First-principles data

| Compound | Symmetry | Method | Total magnetic moment per atom [μ_B/atom] |
|---|---|---|---|
| rhombohedral Sc6ThHf7N14 | R-3 | r²SCAN | 0.00 |
| orthorhombic SnSe2 | Pna21 | r²SCAN | 0.00 |
| orthorhombic Cs2GeSe3 | Cmce | r2SCAN+rVV10 | 0.00 |
| trigonal ScW4N6 | P-31m | r²SCAN | 0.00 |
| monoclinic MgF2 | P2/m | r2SCAN+rVV10 | 0.00 |
| AcSCl | F-43m | r²SCAN | 0.00 |
| orthorhombic CaSiP2 | Fdd2 | r2SCANh | 0.00 |
| Li4Sr4Sb3As | Pmn21 | r2SCAN+rVV10 | 0.00 |
| trigonal CaSi4O9 | P321 | r²SCAN | 0.00 |
| NaPt2Al | Cmcm | r2SCAN+rVV10 | 0.00 |
| Ir4Al3Si | Im-3m | r²SCAN | 0.14 |
| Rb2TeBrClF4 | P-1 | r²SCAN | 0.00 |
| W2Fe2GaSb | I-42d | r2SCAN+rVV10 | 0.00 |
| monoclinic BaSrZrTi2O8 | C2 | r²SCAN | 0.00 |
| Ca7YCu6O12Cl4 | Amm2 | r2SCAN+rVV10 | 0.00 |
| monoclinic MgSc4Al6O16 | C2/m | PBE0 | 0.00 |
| monoclinic Ba2CBi | Cc | r²SCAN | 0.00 |
| orthorhombic Re5CoN2 | Pmm2 | r²SCAN | 0.00 |
| tetragonal CsNa2Ba2H4I2Cl | I4/mmm | r²SCAN | 0.00 |
| trigonal ZnMnTeO6 | P312 | r2SCAN+U | 0.00 |
| rhombohedral GeB31CN31 | R3m | r²SCAN | 0.00 |
| Ba2HfSiO6 | Fm-3m | r²SCAN | 0.00 |
| tetragonal Na3Ga3SiSe8 | P4/nbm | r²SCAN | 0.00 |
| orthorhombic ScPtP | Pnma | r²SCAN | 0.00 |
| cubic Ca4Re25 | I-43m | r²SCAN | 0.00 |
| orthorhombic RhSnF7 | Pnna | r²SCAN | 0.00 |
| rhombohedral SnF3 | R-3 | r²SCAN | 0.00 |
| BiTaO4 | C2/c | r²SCAN | 0.00 |
| Ba2Mg4Mn2Rh3Pd4 | Cm | r2SCAN+rVV10 | 0.00 |
| trigonal ZrTi2N3 | P-3m1 | r²SCAN | 0.00 |
| monoclinic TiSnMoO7 | P21/c | r2SCAN+rVV10 | 0.00 |
| orthorhombic Ra2GeO4 | Pnma | r²SCAN | 0.00 |